DFT results

| compound | space group | system | functional | remark | b(⁹¹Zr) (axial hf coupling, A∥ = a + 2b) [MHz] |
|---|---|---|---|---|---|
| monoclinic ZrO2 | P21/c | Cl on O's site next to F on O's site, charge -1, spin 1/2, on the O site with 3 Zr at a mean 2.09 Å and the O site with 3 Zr at a mean 2.09 Å, about C1 symmetry, nucleus: Zr with 5 O at 2.11 to 2.27 Å, 1 F at 2.35 Å and 1 Cl at 2.41 Å, 4.52 Å from the atom with the most spin | DFT-HSE06 | hardly checked against measurements for such a metal; this charge is never the stable one; the orbital term is left out, and may be large; the isotropic part lacks core polarization | 0.54 |
| HfZrO4 (HZO) | Pc, No. 7 | defect pair of Sc incorporated on the Hf sublattice and Sr incorporated on the Hf sublattice, polar orthorhombic phase, Hf and Zr in alternate (001) planes, charge 0, spin 1/2, about C1 symmetry, nucleus: Zr with 7 O at 2.01 to 2.29 Å, 4.04 Å from the atom with the most spin | r2SCAN on HSE06 geometries | a lower, rearranged state exists; the isotropic part lacks core polarization; in a test radical the isotropic part was over 25% off the all-electron value | -5.63 |